Computed values

Al2 Ge1 Se1 (I-42d, tetragonal), hole transport | HSE06 + spin-orbit coupling | Seebeck coefficient at 600 K and a carrier concentration of 1e+18 cm⁻³ 711 μV/K | Seebeck coefficient at 600 K and a carrier concentration of 1e+19 cm⁻³ 513 μV/K | Seebeck coefficient at 600 K and a carrier concentration of 1e+20 cm⁻³ 317 μV/K | Seebeck coefficient at 600 K and a carrier concentration of 1e+21 cm⁻³ 135 μV/K
C1 K1 O5 Pu1 (P63/mmc, hexagonal), T = 300 K | r2SCAN | κ-weighted median phonon group velocity for transport along the most conductive direction 1.9 km s⁻¹ | median lifetime of the phonons responsible for heat conduction along the easiest heat-flow direction 5.2 ps
Ba3 Sn2 (P43212, tetragonal) | r²SCAN + spin-orbit coupling (remark: The undoped crystal's own electrons and holes change the coefficient by 10 μV/K or more up to 10¹⁹ per cm³ at 600 K and up to 10²⁰ at 900 K, and the second set's often at heavier doping and lower temperature too. Those values, of which some even have their sign reversed, hang on the gap, and on giving electrons and holes the same relaxation time. r2SCAN usually makes a gap too narrow. HSE06 gives these bands a gap of 0.71 eV) | σ/τ (undoped, 300 K) 3.8e-05 ×10¹⁸ per Ω m s | σ/τ (undoped, 600 K) 0.028 ×10¹⁸ per Ω m s | σ/τ (undoped, 900 K) 0.26 ×10¹⁸ per Ω m s
Ba2 Hf1 O6 Pt1 (Fm-3m, cubic), hole transport | r²SCAN + spin-orbit coupling | Seebeck coefficient at room temperature and a carrier concentration of 1e+18 cm⁻³ 703 μV/K | Seebeck coefficient at room temperature and a carrier concentration of 1e+19 cm⁻³ 505 μV/K | Seebeck coefficient at room temperature and a carrier concentration of 1e+20 cm⁻³ 309 μV/K | Seebeck coefficient at room temperature and a carrier concentration of 1e+21 cm⁻³ 133 μV/K
2H-lanthanum(II) bromide (P63/mmc, hexagonal), T = 600 K | r²SCAN+rVV10 | percentage ratio of third-order to harmonic forces under classical thermal sampling 30 | 4ph percentage of the scattering rate of heat-carrying modes 22 | 100 × κC/(κP + κC) 2
As4 Cd2 Si1 Sn1 (I-42m, tetragonal), T = 300 K | r²SCAN+rVV10 | lattice thermal conductivity 5.7 W/m·K | phonon thermal conductivity of the isotopically pure crystal 5.8 W/m·K | lattice thermal conductivity κL for 100 nm grains 2.9 W/m·K | lattice contribution to the thermal diffusivity 3.8 mm²/s | volumetric heat capacity at constant volume 1.50 MJ/(m³ K) | anharmonic phonon line width in % of frequency (heat-capacity-weighted average) 1.2
CdZnS2 (P-4m2) | r2SCAN | wavenumber of the most intense infrared band 244 1/cm | integrated intensity of the strongest infrared absorption band 711 km/mol | total infrared absorption intensity 1116 km/mol | highest infrared-active longitudinal optical mode frequency 320 1/cm
Sr4SnSe5 (I4), electrons | HSE06 + spin-orbit coupling | max. power factor/τ (T = 300 K) 48 ×10¹⁰ W/(m K² s) | max. power factor/τ (T = 600 K) 75 ×10¹⁰ W/(m K² s) | max. power factor/τ (T = 900 K) 97 ×10¹⁰ W/(m K² s)